First-principles data

Formula  Symmetry  System  Theory  Remark  Result
titanium cobalt nickel silicide TiCoNi<sub>2</sub>Si<sub>2</sub>  P2<sub>1</sub>/m, no. 11  -  GGA-PBEsol  -  DOS near E<sub>F</sub> (about ±0.4 eV) 0.669 states/eV per atom; modulus of rigidity (Hill average) 85.23 GPa; Hill-averaged Young's modulus 225.0 GPa; Poisson's ratio (Voigt–Reuss–Hill average) 0.320; polycrystalline longitudinal elastic wave velocity v<sub>l</sub> 6.968 km/s; aggregate shear-wave velocity V<sub>S</sub> 3.586 km/s
iridium silicide Ir<sub>3</sub>Si<sub>2</sub>  P-3m1, no. 164  (11-20) facet, t<sub>film</sub> = 7.9 Å  HSE  doubtful: it includes the strain energy of another functional's geometry  E<sub>surf</sub> 2.50 J/m^2
Rh<sub>4</sub>Co<sub>4</sub>Hg<sub>4</sub>AlGa<sub>3</sub>  P-43m, no. 215  -  GGA-PBEsol  -  mean atomic volume 14.3 Å³/atom
La<sub>9</sub>Co<sub>2</sub>Sn<sub>3</sub> intermetallic  P-3m1, no. 164  -  HISS  -  DOS near E<sub>F</sub> (about ±0.4 eV) 0.667 states/eV per atom
BaGa intermetallic  R-3m, no. 166  O<sub>i</sub><sup>0</sup> center, 28-atom cell, Ba-rich growth conditions  DFT-LDA  doubtful: it includes the strain energy of another functional's geometry  E<sub>f</sub> -3.84 eV
copper silver oxide CuAg<sub>3</sub>O<sub>4</sub>  Fmmm, no. 69  -  SevenNet-0 (machine-learned potential)  -  bulk modulus 98 GPa
Ba<sub>4</sub>PBiO  I4mm, no. 107  Bi<sub>P</sub><sup>0</sup> center, relative to the pure elements, supercell of 35 atoms  HSE  doubtful: it includes the strain energy of another functional's geometry  E<sub>f</sub> -0.09 eV
barium bismuth tantalum oxide Ba<sub>2</sub>BiTaO<sub>6</sub>  R-3, no. 148  Zr<sub>Ta</sub> center, 1 out of 4  r²SCAN-L  doubtful  total spin moment per cell 0.408 μ_B; maximum site-projected spin moment 0.025 μ_B
Cu2P  Fm-3m  (111) surface, 15.6 Å film  TM  -  work function 4.85 eV
Ge<sub>3</sub>P<sub>4</sub>  P-43m, no. 215  B<sub>Ge</sub> center, 1 out of 24  GGA-PBEsol  -  substitutional energy 0.61 eV
scandium copper germanide ScCuGe  P-62m, no. 189  (10-10) facet, t<sub>film</sub> = 5.6 Å  HISS  -  work function 3.28 eV
zirconium gallium oxide Zr<sub>5</sub>Ga<sub>3</sub>O  P6<sub>3</sub>/mcm, no. 193  Pb<sub>Zr</sub> center (17-fold site), 1 out of 20  HSE  -  DOS near E<sub>F</sub> (about ±0.4 eV) 0.445 states/eV per atom
GaAlNAs  Pmn2<sub>1</sub>, no. 31  -  HSE  -  calculated band gap 0.00 eV
zirconium titanium nitride Zr<sub>2</sub>TiN<sub>2</sub>  C2/m, no. 12  Va<sub>N</sub><sup>0</sup> center (next to 2 Ti and 4 Zr), 30 atoms per supercell  r²SCAN  -  DOS near E<sub>F</sub> (about ±0.4 eV) 0.459 states/eV per atom
tantalum vanadium germanide Ta<sub>4</sub>VGe<sub>3</sub>  C2/c, no. 15  -  r²SCAN+SOC  -  DOS near E<sub>F</sub> (about ±0.4 eV) 0.481 states/eV per atom
lithium cerium nitride Li<sub>2</sub>CeN<sub>2</sub>  P-3m1, no. 164  -  N12  -  calculated band gap 0.94 eV
MgCd<sub>2</sub>SSe<sub>2</sub>(010) surface  Immm, no. 71  t<sub>film</sub> = 11.0 Å  HSE  -  calculated smallest direct gap 1.809 eV
Sc<sub>4</sub>InAl intermetallic  P-6m2, no. 187  -  r²SCAN  -  calculated band gap 0.00 eV
LaTiPO  P4/nmm, no. 129  Y<sub>La</sub> center, 1 out of 8  HSE  -  DOS near E<sub>F</sub> (about ±0.4 eV) 0.328 states/eV per atom
SrAu2Sn2  P21/m  (010) surface, 9.2 Å film  r²SCAN  -  ⟨d<sub>NN</sub>⟩ 2.846 angstrom; film thickness t from the outermost nuclear positions 7.893 angstrom; closest atom–atom distance 2.709 angstrom
platinum selenide PtSe<sub>4</sub>  P2<sub>1</sub>/c, no. 14  sheet, 1L  r²SCAN+D3(BJ)+SOC  doubtful: it includes the strain energy of another functional's geometry  E<sub>f</sub> -0.10 eV per atom
Ta<sub>3</sub>W<sub>4</sub>Cr intermetallic  P4/mmm, no. 123  (110) facet, t<sub>film</sub> = 4.5 Å  r²SCAN  -  E<sub>surf</sub> 3.14 J/m^2
barium tin oxide Ba<sub>4</sub>Sn<sub>3</sub>O<sub>10</sub>  I4/mmm, no. 139  Bi<sub>Sn</sub> center (site 1 of 2), 1 out of 6  r²SCAN  doubtful  total spin moment per cell 0.375 μ_B; maximum site-projected spin moment 0.064 μ_B
magnesium zinc telluride MgZn<sub>3</sub>Te<sub>4</sub>  P3m1, no. 156  (11-20) facet, t<sub>film</sub> = 6.5 Å  GAM  -  valence band maximum below the vacuum level 5.44 eV